Computed values

formula	space group	system	experiment	theory	remark	result
Cd4Al6O12S	I-43m	-1% uniaxial strain along [111]	-	PBE	-	theoretical band gap 2.72 eV
Ag<sub>2</sub>Au<sub>7</sub>BiSn<sub>2</sub>	P3m1, no. 156	-	-	PBE	-	density 13.97 g/cm³; mean distance to the nearest neighbour 2.917 Å; lattice constant a 4.828 Å; lattice constant c 12.02 Å; mean distance from the Au site to its 14 nearest neighbours 3.176 Å
AgO<sub>4</sub>Sr<sub>2</sub>Tl	P4/mmm, no. 123	-	-	PBE	-	energy of formation -1.39 eV/atom
BiFeO<sub>3</sub>	R3c, no. 161	-	BiFeO3 (perovskite): saturation moment per atom 0.01 μB (in a saturating field, 5 K, weak ferromagnetism of canted antiferromagnet, epitaxial film, SQUID magnetometry)	WC	-	net moment 0.57 μB/atom
Hf<sub>3</sub>Mg<sub>2</sub>O<sub>8</sub>	P6<sub>3</sub>mc, no. 186	-	-	SevenNet-l3i5 (machine-learned potential)	-	volume 12.6 Å³/atom
HfO<sub>6</sub>RuSr<sub>2</sub>	I4/m, no. 87	-	-	PBEsol	-	net moment 0.20 μB/atom
rocksalt AlAs	Fm-3m, no. 225	-	AlAs (F-43m): shear modulus 42.4 GPa, Young's modulus 116 GPa, longitudinal speed of sound 5.7 km/s (approximate, derived from GaAs/AlAs superlattice line frequencies with elastic model, along growth axis, Raman folded acoustic phonons); AlAs (zincblende, F-43m): Poisson's ratio 0.3	GFN1-xTB (tight binding)	-	shear modulus (Hill average) 37.27 GPa; Young's modulus (Hill average) 98.36 GPa; energy relative to the Pa-3 structure -105.5 meV/atom; Poisson's ratio (Hill average) 0.320; longitudinal speed of sound in a polycrystal 5.245 km/s; transverse speed of sound in a polycrystal 2.701 km/s
MgAl2	Fd-3m	+0.75% biaxial strain in the (001) plane	-	PBE	without LO-TO splitting	top optical phonon 431 cm-1
LiBiHf2O6	P4/mmm	on the lattice of LiBiTi2O6	-	LDA	-	theoretical band gap 2.29 eV
ordered Sn<sub>0.5</sub>Si<sub>0.5</sub>O<sub>2</sub>	F-43m, no. 216	-	-	PBEsol	-	shear modulus (Hill average) 22.68 GPa; Young's modulus (Hill average) 63.65 GPa; elastic constant C11 124.3 GPa; elastic constant C12 101.9 GPa; elastic constant C44 36.24 GPa
Pt7Li	Fm-3m	-	-	PBEsol	-	density of states within about 0.2 eV of the Fermi level 1.159 states/eV per atom; shear modulus (Hill average) 95.59 GPa; Young's modulus (Hill average) 254.8 GPa; elastic constant C11 349.1 GPa; elastic constant C12 206.2 GPa; elastic constant C44 116.1 GPa
Al<sub>6</sub>O	R-3m, no. 166	-	-	PBEsol	-	energy of formation -0.41 eV/atom
MoRu<sub>9</sub>	P-6m2, no. 187	-1.5% biaxial strain in the (0001) plane	-	PBEsol	-	density of states within about 0.2 eV of the Fermi level 0.830 states/eV per atom; mean in-plane stress, positive in tension -11.38 GPa
RuSiV	F-43m, no. 216	-	-	LDA	-	lowest optical phonon at the zone centre (negative if imaginary) 210.3 cm⁻¹
STi	P6<sub>3</sub>/mmc, no. 194	+3% uniaxial strain along [11-20], other dimensions held	-	SevenNet-0 (machine-learned potential)	-	lowest optical phonon at the zone centre (negative if imaginary) 163.5 cm⁻¹
Ba<sub>2</sub>CeMoS<sub>6</sub>	P4/mmm, no. 123	-	-	PBEsol	-	energy of formation -1.42 eV/atom
Fe<sub>2</sub>PdPt	Pmmm, no. 47	-	-	EAM (force field)	without LO-TO splitting	top optical phonon 244 cm-1
MgS<sub>2</sub>Sn	P-6m2, no. 187	-	-	rev-vdW-DF2	-	volume 29.3 Å³/atom
CoCuNi<sub>2</sub>	R-3m, no. 166	-	-	PET-OMat-S (machine-learned potential)	-	lowest optical phonon at the zone centre (negative if imaginary) 97.03 cm⁻¹
O<sub>6</sub>SnWYb	P4mm, no. 99	-	-	PBEsol	4f levels left out	theoretical smallest direct gap 0.849 eV
CrFe<sub>2</sub>PtTi<sub>4</sub>	R3m, no. 160	-	-	PBE	-	volume 13.8 Å³/atom
Ca<sub>2</sub>GeN<sub>4</sub>Ti	I-4, no. 82	-3% biaxial strain in the (001) plane	-	PET-OMat-S+D3(BJ) (machine-learned potential)	-	energy relative to the unstrained cell 5.472 meV/atom; mean in-plane stress, positive in tension -2.050 GPa
Al<sub>5</sub>GaSb<sub>6</sub>	P3m1, no. 156	-	-	PBE	-	volume 30.2 Å³/atom
ordered Ge<sub>0.25</sub>Si<sub>0.75</sub>O<sub>2</sub>	Cmmm, no. 65	+1.5% biaxial strain in the (001) plane	-	PBEsol	-	lattice constant a 6.074 Å; lattice constant b 6.124 Å; lattice constant c 5.433 Å; density 4.682 g/cm³; mean distance to the nearest neighbour 1.780 Å; shortest distance from Si to its first shell of neighbours 1.763 Å